DFT results

[DFT (r2SCAN)] Si at the coincidence interface of Ru(0001) with Ti(0001), one solute atom per 1.01 nm², matched at 16:13 surface cells, rotated by 13.9°, Ti strained by 2.2% and 2.2% (remark: this method missed its lab check; an idealized interface, with no sites tried inside the Ti; a lower structure may exist; the conductor would break within itself first): ΔW_sep per solute atom (Rice-Wang), solute on the Ru fracture surface, negative for embrittlement = -0.56 eV, areal change in interface separation energy caused by the solute, solute left on the Ru surface = -0.09 J m⁻²
[r2SCAN+rVV10] short-circuited Mo(110)/HfO2(001)/Mo(110) capacitor with a polar Pca2_1 film, 8 cation planes thick, bcc Mo strained to fit the film, abrupt single-domain model, polarization counted from cubic fluorite, with 1 O removed for each outermost cation at its top interface, polarized away from the top interface, at the interface that the polarization points away from (remark: not checked against measurements): areal density of contacts between hafnium in the film and molybdenum in the electrode = 28.0 per nm², minimum distance between Hf in the film and Mo in the electrode = 2.73 angstrom, ⟨d⟩ of Hf(film)–Mo(electrode) contacts = 3.26 angstrom
[r2SCAN with a full core hole] amorphous indium gallium oxide with an atomic In:Ga ratio of 1:1, O atom (neighbours Ga at 1.83 Å (which has 4 O), Ga at 1.92 Å (4 O), Ga at 1.96 Å (3 O); 3.3 Å from the defect) at an O vacancy (charge 0; the missing O was bonded to 3 In and 1 Ga; nearest metals Ga at 1.6 Å, In at 2.1 Å, In at 2.6 Å, In at 2.6 Å and Ga at 3.6 Å), smeared by 1 eV, energy axis anchored to the peak position measured for ZnO (remark: not checked against measurements; a learned potential made the glass): O K-edge absorption cross section at the 1st of 2 peaks = 1.26 Mb, O K-edge XAS peak cross-section (peak 2 of 2) = 0.98 Mb
[r2SCAN on r2SCAN+rVV10 geometries] freestanding (0001)-oriented film of wurtzite AlN (P63mc, 6 cation layers thick), 2×2 cell, with 1 × (Cl⁻ added on the positive face and H⁺ added on the negative face) per 33 Å² cell, faces named by its polarization as cut (remark: not checked against measurements; the film left that phase as it relaxed, and what it became depends on the search; sensitive to the arrangement of H): vacuum level (VL) offset of the +P face with respect to the −P face = 4.02 eV
[DFT (r2SCAN)] Ru in P63/mmc, no. 194, free-standing (10-10) slab, 1.17 nm thick,, 10 atomic planes, Ru termination top and bottom with bulk-truncated d12 = 0.78 Å, ordered H adsorption on the top side, coverage 8.7 atoms/nm², 300 K, I ∥ [1-210] (remark: not checked against measurements; magnetic here, unlike the bulk, perhaps spuriously; functionals differ widely on its moments): width-normalised ballistic conductance for a chemical potential shift of -0.2 eV = 19.1 G₀/nm, width-normalised ballistic conductance for a chemical potential shift of -0.1 eV = 19.0 G₀/nm, width-normalised ballistic conductance for a chemical potential shift of +0.1 eV = 19.4 G₀/nm, width-normalised ballistic conductance for a chemical potential shift of +0.2 eV = 19.4 G₀/nm
[r2SCAN+rVV10] layered hexagonal (held flat) GaN with Mg on 8.33% of the cation sites and Hf on 8.33% of the cation sites, clamped to the wurtzite phase's (0001) plane at -2% biaxial strain, one quasi-random Ga40Mg4Hf4N48 cell: mean Ga charge state from Bader partitioning, positive for electron loss = 1.68 e, mean Mg charge state from Bader partitioning, positive for electron loss = 1.70 e, mean Hf charge state from Bader partitioning, positive for electron loss = 2.36 e, mean N charge state from Bader partitioning, positive for electron loss = -1.74 e
[r2SCAN+rVV10] SiO2(101) (α-cristobalite, 4.9 single silanols/nm²), band of the bend of CH bonded to two C and Ir (mixed with the twist of CH2 bonded to two C; the 3rd highest in wavenumber of 8 such; one mode per cell) at the reacting site after the step O-H* + Ir(EtCp)(cod) → O-Ir(cod)* + EtCpH (cod = 1,5-cyclooctadiene), cell covering 1.6 square nanometres (remark: such values missed their lab check in r2SCAN+rVV10; the product may have lower forms): ω_harm = 1187 cm-1
[DD-RSH-CAM] Al7BN8 in Cm, no. 8, platinum incorporated on the aluminum sublattice (Pt_{Al}), ordered alloy, Wyckoff position 4b, coordinated by 4 N at an average distance of 1.90 Å: nearest-neighbour Pt–N distance, charge state +3 = 2.03 angstrom, Pt displacement from the ideal lattice site, charge state +3 = 0.34 angstrom, nearest-neighbour Pt–N distance, charge state +2 = 1.99 angstrom, Pt displacement from the ideal lattice site, charge state +2 = 0.49 angstrom, nearest-neighbour Pt–N distance, charge state +1 = 2.06 angstrom, Pt displacement from the ideal lattice site, charge state +1 = 0.48 angstrom
[rev-vdW-DF2] bare β-Mo2N-type tetragonal W2N(001), ordered monolayer of the phosphonic acid C6H7O3P (R-PO(OH)2 → RPO3H* + ½ H2, R = phenyl), 3.64 molecules per square nanometre, with 2 in the computational cell (remark: this kind of calculation missed its lab check; such changes were mostly too negative): work function change upon coating = -1.68 eV
[DD-r2SCAN] c-Si, bismuth on a lattice site adjacent to the chlorine interstitial (Bi_{Si}–Cl_{i}), N↑ − N↓ equivalent to 0 μB at q = +2 and 1 μB at q = +1 (remark: one charge is never the lowest (negative U); the pair isn't bound at some charges; such values missed their lab check): Franck-Condon photoionization energy for electron release from charge +1 = 0.78 eV, vertical luminescence energy for valence-band hole capture, initial defect charge +1 = 0.37 eV
[DFT (r2SCAN)] TiN in Fm-3m, no. 225, free-standing (100) slab, 1.06 nm thick,, 5-atomic-layer slab, ordered O adsorption on the top side at a coverage of 5.6 × 10¹⁴ atoms/cm², conduction along [001] at 300 K (remark: not checked against measurements; partly reconstructed from the ideal cut): ballistic-limit G/W = 11.6 G₀/nm, Sharvin conductance per unit cross section GSh/A = 0.853 ×10¹⁵ S/m², (G_bal/A)/(G_bal/A)_bulk = 0.757, conductivity normalised by its bulk value at the same constant τ = 0.643, ballistic conductance relative to the clean film along the same crystal direction = 0.723
[HSE06 on r2SCAN geometries] In-Ga-Zn oxide (amorphous, 2:3:1 metal atomic ratio), O atom (bonded to 1 In, 1 Ga and 2 Zn at 1.88 to 2.11 Å), defect-free, melt-quenched sample 7 (remark: such values missed their lab check; a learned potential made the glass): ¹⁷O C_Q = -1.38 MHz
[HSE06 on r2SCAN geometries] SiC in F-43m, no. 216, Si-site N at the 90° C-core Shockley partial, Burgers vector 1/6⟨112⟩, line along ⟨110⟩, glide plane (111), core structure: glide set, with the double-period reconstruction, one defect per 12.3 Å of line (remark: the same calculation in r2SCAN missed its lab check in Si): binding energy to the dislocation (positive = attractive) at a Fermi level 0.55 eV above the VBM = 3.16 eV, binding energy to the dislocation (positive = attractive) at a Fermi level 2.23 eV above the VBM = 3.73 eV
[DFT (r2SCAN)] W in Im-3m, no. 229, ordered Zr-for-W substitution (1 per 16 W sites), uncharged W15Zr ordered cell, symmetry Pm-3m, pulled along [100] under uniaxial stress: relative change in volume ΔV/V0 under 1% tensile strain = 0.5 %, relative change in volume ΔV/V0 under 2.5% tensile strain = 1.2 %, relative change in volume ΔV/V0 under 5% tensile strain = 2.3 %, relative change in volume ΔV/V0 under 7.5% tensile strain = 3.3 %, relative change in volume ΔV/V0 under 10% tensile strain = 4.1 %, relative change in volume ΔV/V0 under 12.5% tensile strain = 4.9 %
[HSE06 on r2SCAN geometries] InN:S (P63mc, [S] = 2.0×10²¹ cm⁻³, 6.25% of N sites), periodically repeated neutral dopants, lattice constants fixed at the undoped r2SCAN values, no SOC (remark: not checked against measurements): Fermi energy above the conduction band edge for jellium doping of the pure host to the same electron density = 2.175 eV
[DFT (r2SCAN)] amorphous In-Zn oxide (In:Zn = 1:5), Zn atom (bonded to 4 O at 1.94 to 2.04 Å), defect-free, quenched sample 6 (remark: such values missed their lab check; a learned potential made the glass): ⁶⁷Zn quadrupolar coupling constant C_Q = 12.4 MHz, EFG asymmetry parameter η = 0.82